missing oxygen atom in an amorphous InGaZnO4 network quenched at 270 K/ps, N = 168 atoms, sample 2
functional: HSE
remark: a learned potential made the glass; not checked against measurements; corrected for the glass's own relaxation
long-range migration barrier from the deepest site (charge +2): 1.63 eV

oxygen vacancy in amorphous In–Ga–Zn–O (In:Ga:Zn = 10:1:1), N = 177 atoms, sample 3
functional: HSE
remark: a learned potential made the glass; not checked against measurements; corrected for the glass's own relaxation
long-range migration barrier from the deepest site (charge +2): 1.42 eV

H_i defect in amorphous In-Ga-Zn oxide, cation ratio In:Ga:Zn = 1:1:4, N = 156 atoms, sample 4
functional: HSE
remark: a learned potential made the glass; the activation energy is too high, to judge by measurements
long-range migration barrier from the deepest site (charge +1): 1.16 eV

an O vacancy in amorphous Ga2O3, 180-atom sample no. 6
functional: DD-PBE0
remark: a learned potential made the glass; not checked against measurements; corrected for the glass's own relaxation
long-range migration barrier from the deepest site (charge +2): 1.92 eV

H interstitial in amorphous In-Zn-O (In:Zn = 1:2), N = 156 atoms, sample 2
functional: HSE06 (relaxed in HSE06)
remark: a learned potential made the glass; the activation energy is too high, to judge by measurements; corrected for the glass's own relaxation
long-range migration barrier from the deepest site (charge +1): 1.47 eV

an O vacancy in amorphous In-Ga oxide (In:Ga = 1:1), 180-atom sample no. 3
functional: DD-PBE0
remark: a learned potential made the glass; not checked against measurements; the highest saddle's energy is only estimated; corrected for the glass's own relaxation
long-range migration barrier from the deepest site (charge +2): 1.73 eV

H interstitial in amorphous Ga-Zn-O (Ga:Zn = 1:1), N = 162 atoms, sample 5
functional: r²SCAN
remark: a learned potential made the glass; the activation energy is too high, to judge by measurements
long-range migration barrier from the deepest site (charge +1): 1.15 eV

H_i defect in amorphous In-Ga-Zn oxide, cation ratio In:Ga:Zn = 2:3:1, N = 174 atoms, sample 1
functional: DD-PBE0
remark: a learned potential made the glass; the activation energy is too high, to judge by measurements
long-range migration barrier from the deepest site (charge +1): 1.38 eV

H_i defect in amorphous In-Ga-Zn oxide, cation ratio In:Ga:Zn = 3:1:1, N = 168 atoms, sample 8
functional: DD-PBE0
remark: a learned potential made the glass; the activation energy is too high, to judge by measurements
long-range migration barrier from the deepest site (charge +1): 1.59 eV

H interstitial in amorphous Ga-Zn-O (Ga:Zn = 1:2), N = 156 atoms, sample 5
functional: HSE
remark: a learned potential made the glass; the activation energy is too high, to judge by measurements
long-range migration barrier from the deepest site (charge +1): 1.44 eV

an O vacancy in amorphous In-Ga-Zn oxide (In:Ga:Zn = 1:3:6), 154-atom sample no. 4
functional: r²SCAN
remark: a learned potential made the glass; not checked against measurements; corrected for the glass's own relaxation
long-range migration barrier from the deepest site (charge +2): 1.04 eV

H interstitial in amorphous In-Zn-O (In:Zn = 1:3), mean across samples
functional: HSE
remark: a learned potential made the glass; the activation energy is too high, to judge by measurements
long-range migration barrier from the deepest site (charge +1): 1.40 eV

H_i defect in amorphous In-Ga-Zn oxide, cation ratio In:Ga:Zn = 4:1:1, mean across samples
functional: HSE06 (relaxed in HSE06)
remark: a learned potential made the glass; the activation energy is too high, to judge by measurements
long-range migration barrier from the deepest site (charge +1): 1.40 eV

H interstitial in amorphous Ga-Zn-O (Ga:Zn = 5:1), N = 174 atoms, sample 5
functional: DD-PBE0
remark: a learned potential made the glass; the activation energy is too high, to judge by measurements
long-range migration barrier from the deepest site (charge +1): 1.20 eV

oxygen vacancy in amorphous In–Ga–Zn–O (In:Ga:Zn = 3:2:1), N = 174 atoms, sample 5
functional: r²SCAN
remark: a learned potential made the glass; not checked against measurements
long-range migration barrier from the deepest site (charge +2): 1.23 eV

interstitial H in amorphous In-Ga-Zn oxide (In:Ga:Zn = 5:1:3), 168-atom sample no. 2
functional: r²SCAN
remark: a learned potential made the glass; the activation energy is too high, to judge by measurements
long-range migration barrier from the deepest site (charge +1): 1.74 eV